LDA predicts that LaRhPdGa2 (P4/nmm) (remark: doubtful: it includes the strain energy of another functional's geometry) has a formation energy from the elements of -0.83 eV atom⁻¹.